Simulation summary

compound & system & functional & remark & harmonic frequency ω [cm⁻¹] \\
\hline
Si(001)-(2×1) surface terminated with hydrogen except at the reaction site & band of the antisymmetric deformation of GeH3 bonded to Si (one mode per cell) at the reacting site after the step Ge2H6(g) → GeH3* + GeH3* (at neighbouring atoms of two dimers in one row (bare Si and bare Ge)), 2.4 nm² cell & rev-vdW-DF2 & the product may have lower forms & 852 \\
amorphous SiO2 slab bearing 4.1 OH per square nanometer of surface & band of the Si-O stretch of O bonded to Hf and Si (mixed with the Si-O stretch of OH bonded to Si; motion of the slab's own bonds; the higher in wavenumber of 2 such; one mode per cell) at the reacting site after the step O-H* + O-Hf(C5H5)(NMe2)2* → (O)2Hf(C5H5)(NMe2)* + HNMe2 (earlier: HfCp(NMe2)3 binds at O-H and loses NMe2 as HNMe2), 1.5 nm² cell & DFT (PBEsol) & such values missed their lab check in r2SCAN+rVV10; one small patch, and a learned potential made the glass; the product may have lower forms & 998 \\